Within r2SCAN+D4, Mg3Sb2 [P-3m1] is found to have a calculated E$_g$ of 0.59 eV. In the lab, Mg3Sb2 (P-3m1) shows a band gap of 0.8 eV.